First-principles data

Crystal; Case; Method; Remark; r(C-H) [Å]; r(C-O) [Å]; Interatomic distance of the C-O bond (adsorbate to substrate) [Å]; Height h above the top non-H atom of the adsorbate-free slab [Å]
amorphous HfO2 with 6.7 OH groups/nm²; C atom (bonded to 2 H and O, and to O of the surface) of intact adsorbed HCHO, θ = 0.84 nm⁻²; r2SCAN+rVV10; "one small patch, and a learned potential made the glass; at best metastable, as a reacted form is lower; a bond of the surface opens"; 1.10; 1.36; 1.47; 1.1